According to PBE, NaLiBa2Pd2H6 in P-3m1 has an atomic volume of 15.5 Å^3/atom.
At the PBE+D3(BJ) level, α-quartz GeO2 in P3221 shows a conduction-band effective mass of 0.41 m0.
According to PBEsol, PbSb2O6-type SrSb2O6 in P-31m (-3% axial strain along [0001] at fixed cross-section) has a harmonic mean of the directional hole effective masses of 3.342 m0, a strain energy of 4.866 meV atom⁻¹ and a uniaxial stress (tension positive) of -3.254 GPa.
According to PBEsol, B2 ScAl in Pm-3m (+2.4% biaxial strain in the (001) plane) has a density of 3.151 g/cc, an average nearest-neighbor distance ⟨d_NN⟩ of 2.911 angstrom, a d_min(Al–first shell) of 2.911 angstrom, a longest Al–neighbour distance in the first coordination sphere of 2.911 angstrom and a (001) out-of-plane strain of -3.132 %.
According to PET-OMAD-S (machine-learned potential), rhombohedral Sc3Al2GaN6 in R3 has a wavenumber of the lowest-lying optical phonon at the Brillouin zone centre (negative if imaginary) of 133.1 1/cm.
According to LDA (VWN), TaWMo2As4 in P-6m2 has an electronic density of states near the Fermi level (within about 0.2 eV) of 1.047 states/eV per atom.
According to SevenNet-0 (machine-learned potential), monoclinic BaTiO2S in Pm has a Voigt–Reuss–Hill shear modulus of 27.85 GPa, an E_VRH of 72.93 GPa, a Voigt-Reuss-Hill Poisson ratio ν_VRH of 0.309, a speed of sound (longitudinal, polycrystalline) of 4.726 km/s, a speed of sound (shear waves, polycrystal) of 2.484 km/s and a θ_D from elastic constants of 313.6 K.
At the PBE level, MnVO4 in Pmn21 (+4.5% shear strain between [100] and [001]) shows a total magnetic moment per atom of 0.67 μB per atom.